DFT results

r²SCAN gives Ga4PAs3 (space group Pmm2) (remark: without LO-TO splitting) an ω_max(Γ) of 354 cm-1.

HSE predicts that orthorhombic Rb₃CuI₂ (space group Immm) (on the lattice of Rb3AuI2) has a calculated direct band gap of 2.732 eV.